Computed values

Li3VO4 [I-43m, #217] by DFT (PBEsol) → shear modulus (Hill average) 69.75 GPa, Young's modulus (Hill average) 168.8 GPa, elastic constant C11 156.7 GPa, elastic constant C12 67.35 GPa, elastic constant C44 94.03 GPa
TaWIrCo5 [Amm2] by PET-OMat-S (machine-learned potential) → shear modulus (Hill average) 130.3 GPa, Young's modulus (Hill average) 333.6 GPa, Poisson's ratio (Hill average) 0.280, longitudinal speed of sound in a polycrystal 5.466 km/s, transverse speed of sound in a polycrystal 3.020 km/s, elastic Debye temperature 433.1 K
Ti4VSe8 [C2/m, #12] by PET-OMat-S (machine-learned potential) → shear modulus (Hill average) 38.71 GPa, Young's modulus (Hill average) 93.33 GPa, Poisson's ratio (Hill average) 0.206, longitudinal speed of sound in a polycrystal 4.407 km/s, transverse speed of sound in a polycrystal 2.683 km/s, elastic Debye temperature 321.0 K
LiAlSe2 [R3m] by SevenNet-0 (machine-learned potential) → shear modulus (Hill average) 15.49 GPa, Young's modulus (Hill average) 40.05 GPa, elastic constant C11 66.68 GPa, elastic constant C12 32.01 GPa, elastic constant C13 14.11 GPa, elastic constant C33 46.53 GPa
Ag2FeGeSe4 [Pmn21] by PET-OMat-S (machine-learned potential) (remark: not the ground state) → shear modulus (Hill average) 14.92 GPa, Young's modulus (Hill average) 40.56 GPa, Poisson's ratio (Hill average) 0.359, longitudinal speed of sound in a polycrystal 3.547 km/s, transverse speed of sound in a polycrystal 1.661 km/s, elastic Debye temperature 189.6 K
Nb2Fe3Mo [R-3m, #166] by SevenNet-0 (machine-learned potential) → shear modulus (Hill average) 58.26 GPa, Young's modulus (Hill average) 157.3 GPa, elastic constant C11 264.9 GPa, elastic constant C12 146.0 GPa, elastic constant C13 127.6 GPa, elastic constant C33 248.3 GPa
La3Au3Sb2AsH3 [R3, #146] by DFT (PBEsol) → shear modulus (Hill average) 45.26 GPa, Young's modulus (Hill average) 114.9 GPa, elastic constant C11 174.9 GPa, elastic constant C12 64.18 GPa, elastic constant C13 51.84 GPa
CuRh2Te4 [Fd-3m, #227] by MACE-MPA-0 (machine-learned potential) → shear modulus (Hill average) 21.92 GPa, Young's modulus (Hill average) 60.19 GPa, elastic constant C11 110.4 GPa, elastic constant C12 63.05 GPa, elastic constant C44 20.83 GPa, Poisson's ratio (Hill average) 0.373
Hg2Cd4S2Te3Se [Cm, #8] by Stillinger-Weber (force field) → shear modulus (Hill average) 22.45 GPa, Young's modulus (Hill average) 58.33 GPa, Poisson's ratio (Hill average) 0.299, longitudinal speed of sound in a polycrystal 3.493 km/s, transverse speed of sound in a polycrystal 1.870 km/s, elastic Debye temperature 200.8 K
Fe6Co [R-3m, #166] by MEAM (force field) → shear modulus (Hill average) 83.37 GPa, Young's modulus (Hill average) 217.7 GPa, elastic constant C11 330.5 GPa, elastic constant C12 127.8 GPa, elastic constant C13 99.52 GPa, elastic constant C33 365.4 GPa
CGeSi3 [C2/m, #12] by MACE-MPA-0 (machine-learned potential) → shear modulus (Hill average) 40.41 GPa, Young's modulus (Hill average) 104.1 GPa, Poisson's ratio (Hill average) 0.288, Vickers hardness (empirical estimate) 6.102 GPa, longitudinal speed of sound in a polycrystal 6.316 km/s, transverse speed of sound in a polycrystal 3.446 km/s
NiS2 [P-3m1, #164] by DFT (LDA) (remark: doubtful: it relaxed to a cell whose proportions differ from the given one's by over 8%) → shear modulus (Hill average) 45.18 GPa, Young's modulus (Hill average) 116.5 GPa, elastic constant C11 227.7 GPa, elastic constant C12 80.68 GPa, elastic constant C13 45.66 GPa, elastic constant C33 104.7 GPa
Ca2LaNbO6 [P2_1/c, #14] by MACE-MPA-0 (machine-learned potential) → shear modulus (Hill average) 52.28 GPa, Young's modulus (Hill average) 137.2 GPa, Poisson's ratio (Hill average) 0.313, longitudinal speed of sound in a polycrystal 6.374 km/s, transverse speed of sound in a polycrystal 3.328 km/s, elastic Debye temperature 456.1 K
Mg2Cd2ZnSe5 [Imm2, #44] by DFT (PBEsol) → shear modulus (Hill average) 16.85 GPa, Young's modulus (Hill average) 45.67 GPa, Poisson's ratio (Hill average) 0.355, longitudinal speed of sound in a polycrystal 4.014 km/s, transverse speed of sound in a polycrystal 1.902 km/s
Co2BiAsS2 [P2_1, #4] by DFT (PBEsol) → shear modulus (Hill average) 88.76 GPa, Young's modulus (Hill average) 218.7 GPa, Poisson's ratio (Hill average) 0.232, longitudinal speed of sound in a polycrystal 5.526 km/s, transverse speed of sound in a polycrystal 3.264 km/s
In6P2AsSb3 [P3m1] by DFT (r2SCAN) → shear modulus (Hill average) 24.22 GPa, Young's modulus (Hill average) 62.78 GPa, elastic constant C11 84.37 GPa, elastic constant C12 38.66 GPa, elastic constant C13 27.66 GPa, elastic constant C33 104.9 GPa